LDA on r2SCAN+rVV10 geometries gives the 180° (100) wall between ferroelectric domains of Pca21 orthorhombic HfO$_{2}$ (with the tetragonal pattern reversed and the polar layers in register, at -2% biaxial strain across the polar axis) (remark: not checked against measurements) a σ$_{DW}$ of 174 mJ/m² and a barrier for the whole domain wall to move one step, with oxygen crossing the cation plane of 61.2 mJ/m². r2SCAN+rVV10 predicts that the (10$\bar{1}$0) 180° domain wall in wurtzite MgTe (the zigzag inversion boundary IDB*, at -3% biaxial strain across the polar axis) (remark: not checked against measurements) has a σ$_{DW}$ of 92.5 mJ/m², a ΔE‡ for a one-step displacement of the whole domain wall, per wall area of 211.1 mJ/m², a threshold field for barrier-free displacement of the whole domain wall at 0 K of 22 MV/cm and a polarization difference across the domain wall of 96.2 μC/cm². r2SCAN+rVV10 gives the (011) head-to-tail 90° domain wall in ferroelectric orthorhombic ZrO$_{2}$ (Pca21) (a twin that exchanges b and c, by the operation (a,c,-b)) (remark: not checked against measurements) a σ$_{DW}$ of 542 mJ/m², a rigid-wall hopping barrier for one step, O staying in its cation tetrahedron of 99.5 mJ/m², a polarisation change across the wall, with oxygen remaining in its cation tetrahedron of 76.1 μC/cm² and a dilation across the domain wall of 7 pm. HSE06 on r2SCAN+rVV10 geometries predicts that the head-to-tail 90° domain wall on (011) in polar orthorhombic (Pca21) Hf0.5Zr0.5O2 (a twin that exchanges b and c, by the operation (-a,c,b), cations ordered in planes that alternate along a) (remark: not checked against measurements) has a σ$_{DW}$ of 534.1 mJ/m² and a rigid-wall hopping barrier for one step, O staying in its cation tetrahedron of 120.0 mJ/m². r2SCAN+rVV10 gives the 180° domain wall on (10-10) in wurtzite SiC (the zigzag inversion boundary IDB*, at -2% biaxial strain across the polar axis) (remark: not checked against measurements) a σ$_{DW}$ of 528.1 mJ/m², a ΔE‡ for a one-step displacement of the whole domain wall, per wall area of 1107.1 mJ/m² and a polarization difference across the domain wall of 400.5 μC/cm². r2SCAN+rVV10 predicts that the (21$\bar{3}$0) 180° domain wall in wurtzite GaN (an IDB* with a kink every 2½ cells, whose step moves those kinks, at +1% biaxial strain across the polar axis) (remark: not checked against measurements) has a σ$_{DW}$ of 366.7 mJ/m², a ΔE‡ for a one-step displacement of the whole domain wall, per wall area of 193.8 mJ/m², a threshold field for barrier-free displacement of the whole domain wall at 0 K of 24 MV/cm and a polarization difference across the domain wall of 260.7 μC/cm². r2SCAN+rVV10 gives the 180° domain wall on (11-20) in wurtzite Zn0.750Ca0.250O (the armchair inversion boundary, one random arrangement of 240 sites) (remark: not checked against measurements) a σ$_{DW}$ of 162 mJ/m² and a mean domain-wall motion barrier (rigid planar wall, one step) of 84 mJ/m². RPA@r2SCAN on r2SCAN+rVV10 geometries predicts that the (10$\bar{1}$0) 180° domain wall in wurtzite LiI (the zigzag inversion boundary IDB*) (remark: not checked against measurements; in a short cell, with convergence untested) has a σ$_{DW}$ of 28 mJ/m² and a ΔE‡ for a one-step displacement of the whole domain wall, per wall area of 61.0 mJ/m². r2SCAN predicts that the (11$\bar{2}$0) 180° domain wall in wurtzite InN (the armchair inversion boundary, at +4% biaxial strain across the polar axis) (remark: not checked against measurements; one structure has almost no gap) has a σ$_{DW}$ of 184.8 mJ/m² and a ΔE‡ for a one-step displacement of the whole domain wall, per wall area of 124.1 mJ/m². LDA on r2SCAN+rVV10 geometries gives the head-to-tail 90° domain wall on (101) in tetragonal PbTiO3 (remark: not checked against measurements) a σ$_{DW}$ of 74.3 mJ/m². HSE06 on r2SCAN+rVV10 geometries predicts that the 180° domain wall on (100) in tetragonal PbTi0.500Hf0.500O3 (one random arrangement of 180 sites) (remark: not checked against measurements) has a σ$_{DW}$ of 95 mJ/m². HSE06 on r2SCAN+rVV10 geometries gives the (10$\bar{1}$0) 180° domain wall in wurtzite Ga$_{0.917}$Y$_{0.083}$N (the zigzag inversion boundary IDB*, one random arrangement of 216 sites) (remark: not checked against measurements) a σ$_{DW}$ of 234 mJ/m² and a mean domain-wall motion barrier (rigid planar wall, one step) of 521 mJ/m². HSE06 on r2SCAN+rVV10 geometries predicts that the 180° domain wall on (10-10) in wurtzite Ga0.565Sc0.435N (the zigzag inversion boundary IDB*, one random arrangement of 216 sites) (remark: not checked against measurements) has a σ$_{DW}$ of 191 mJ/m² and a mean domain-wall motion barrier (rigid planar wall, one step) of 240 mJ/m². r2SCAN+rVV10 gives the (10$\bar{1}$0) 180° domain wall in wurtzite Al$_{0.750}$Lu$_{0.250}$N (the zigzag inversion boundary IDB*, one random arrangement of 216 sites) (remark: not checked against measurements) a σ$_{DW}$ of 148 mJ/m² and a mean domain-wall motion barrier (rigid planar wall, one step) of 409 mJ/m². HSE06 on r2SCAN+rVV10 geometries predicts that the (100) 180° domain wall in tetragonal Pb$_{0.833}$Sr$_{0.167}$TiO$_{3}$ (one random arrangement of 180 sites) (remark: not checked against measurements) has a σ$_{DW}$ of 154 mJ/m². PBEsol predicts that the (21$\bar{3}$0) 180° domain wall in wurtzite ZnO (an IDB* with a kink every 2½ cells, whose step moves those kinks, at +4% biaxial strain across the polar axis) (remark: not checked against measurements) has a σ$_{DW}$ of 133.8 mJ/m², a ΔE‡ for a one-step displacement of the whole domain wall, per wall area of 44.8 mJ/m² and a polarization difference across the domain wall of 137.0 μC/cm². r2SCAN on r2SCAN+rVV10 geometries predicts that the 180° (010) wall between ferroelectric domains of Pca21 orthorhombic Hf$_{0.250}$Zr$_{0.750}$O$_{2}$ (with the tetragonal pattern reversed and the polar layers in register, which is locally Pbca, one random arrangement of 168 sites) (remark: not checked against measurements) has a σ$_{DW}$ of -16 mJ/m² and a mean barrier for the wall to move one step, held flat (with oxygen crossing the cation plane) of 229 mJ/m². LDA on r2SCAN+rVV10 geometries gives the (11$\bar{2}$0) 180° domain wall in wurtzite BN (the armchair inversion boundary) (remark: not checked against measurements) a σ$_{DW}$ of 997.4 mJ/m² and a ΔE‡ for a one-step displacement of the whole domain wall, per wall area of 992.3 mJ/m². r2SCAN+rVV10 gives the (10$\bar{1}$0) 180° domain wall in wurtzite AlN (the zigzag inversion boundary IDB*, at +5% biaxial strain across the polar axis) (remark: not checked against measurements) a σ$_{DW}$ of 196 mJ/m², a ΔE‡ for a one-step displacement of the whole domain wall, per wall area of 298.5 mJ/m², a threshold field for barrier-free displacement of the whole domain wall at 0 K of 18 MV/cm and a polarization difference across the domain wall of 222.1 μC/cm². LDA on r2SCAN+rVV10 geometries predicts that the (10$\bar{1}$0) 180° domain wall in wurtzite CdS (the zigzag inversion boundary IDB*, at +3% biaxial strain across the polar axis) (remark: not checked against measurements) has a σ$_{DW}$ of 95.5 mJ/m² and a ΔE‡ for a one-step displacement of the whole domain wall, per wall area of 141.7 mJ/m². r2SCAN+rVV10 gives the (10$\bar{1}$0) 180° domain wall in wurtzite ZnSe (the zigzag inversion boundary IDB*, at -3% biaxial strain across the polar axis) (remark: not checked against measurements) a σ$_{DW}$ of 187.6 mJ/m², a ΔE‡ for a one-step displacement of the whole domain wall, per wall area of 291.5 mJ/m² and a polarization difference across the domain wall of 126.1 μC/cm². PBEsol predicts that the (11$\bar{2}$0) 180° domain wall in wurtzite BeO (the armchair inversion boundary, at +4% biaxial strain across the polar axis) (remark: not checked against measurements) has a σ$_{DW}$ of 210 mJ/m², a ΔE‡ for a one-step displacement of the whole domain wall, per wall area of 229.1 mJ/m² and a polarization difference across the domain wall of 225.5 μC/cm². HSE06 on r2SCAN+rVV10 geometries gives the (10$\bar{1}$0) 180° domain wall in wurtzite Al$_{0.917}$Ga$_{0.083}$N (the zigzag inversion boundary IDB*, one random arrangement of 216 sites) (remark: not checked against measurements) a σ$_{DW}$ of 254 mJ/m² and a mean domain-wall motion barrier (rigid planar wall, one step) of 552 mJ/m². PBEsol on r2SCAN+rVV10 geometries gives the (11$\bar{2}$0) 180° domain wall in wurtzite Al$_{0.625}$Sc$_{0.375}$N (the armchair inversion boundary, one random arrangement of 240 sites) (remark: not checked against measurements) a σ$_{DW}$ of 182 mJ/m² and a mean domain-wall motion barrier (rigid planar wall, one step) of 132 mJ/m².